Calculated properties

| formula | system | method | remark | E_IS − E(DB⁰) − E(HF, gas) [eV] | energy at the top of the minimum-energy path relative to the unreacted neutral dangling bond and isolated HF [eV] | formation energy of the final state from the neutral dangling bond and gas-phase HF [eV] |
|---|---|---|---|---|---|---|
| •Si≡Si3 defect near the HfSiO₄/Si(001) interface | 0.5 Å into the Si from interface 2, the lower (001) face of Si against HfSiO4, total charge 0, reaction: Si• + HF → Si-F + H | HSE | one path at one site in one model; the released atom ends up bonded, not free; not checked against measurements | -0.22 | 1.22 | -0.42 |